Computed values

| Formula | Space group | Method | Average distance from Ti to its 12 nearest neighbors [angstrom] |
|---|---|---|---|
| NbTi₂ZrB₈ | Cmmm | DFT (r2SCAN) | 2.427 |
| ZrTiNb2B8 | Cmmm | DFT (r2SCAN) | 2.436 |
| Al₈TaTi₃ | Cm | DFT (PBEsol) | 2.815 |